Calculated properties

rSCAN run on Hf2Si in P63/mmc finished: calculated band gap = 0.0 eV
PET-OMat-S (machine-learned potential) run on Hg4CdSe2Te3 in Imm2, (010)-plane biaxial strain: +0.5% finished: atomic volume = 34 Å³ per atom